TASK gives HfSeHI (#8) a calculated band gap Eg of 2.65 eV.
r²SCAN+rVV10 predicts that WPtNi (I4mm) has a formation energy of -0.12 eV per atom.
PBEsol gives InAlS3 (#155) a min. optical phonon freq. at Γ (imag. as negative) of 86.77 cm-1.
PBEsol+DMFT predicts that Pd3Sn (#166) has a highest long-lived on-site d-electron moment in the paramagnetic (PM) phase of 0.012 μ_B, a max. d-shell μ_inst of 0.674 μ_B and a ratio of the quasiparticle effective mass to the band mass of 1.027.
PET-OMat-S+D3(BJ) (machine-learned potential) predicts that WMo2S4Te2 (#8) (uniaxial ε_[010] = +2%, ε⊥ = 0) (remark: without LO-TO splitting) has an ω_max(Γ) of 426 cm-1.
PBEsol predicts that Ba4Hg (#87) has a mean atomic volume of 47.9 Å³ per atom.
HSE06 predicts that Ti2GeO (#166) has a min. optical phonon freq. at Γ (imag. as negative) of 83.58 cm-1.
HSE06 predicts that InGaGe2O7 (#74) has a Ga–neighbour distance averaged over the 2 closest atoms of 1.966 Å.
MACE-MPA-0 (machine-learned potential) predicts that Y2NiZnC (P4/mmm) has a modulus of rigidity (Hill average) of 40.13 GPa, a Hill-averaged Young's modulus of 103.7 GPa, an elastic tensor component C11 of 136.1 GPa, an elastic tensor component C12 of 34.13 GPa, an elastic tensor component C13 of 48.63 GPa and an elastic tensor component C33 of 244.1 GPa.
PBEsol predicts that In2GaAlAs4 (P-4m2) (on the lattice of In2GaAlSb4) (remark: without LO-TO splitting) has an ω_max(Γ) of 279 cm-1.
TM gives NaCl-type sodium bromide (applied [110]–[001] shear of +2.25%) a total energy per atom referenced to zero strain of 0.542 meV atom⁻¹ and a τ of 0.297 GPa.
r²SCAN+D3(BJ) gives iodine monobromide (IBr) (#14) (external pressure of 4 GPa) a calculated band gap Eg of 1.56 eV.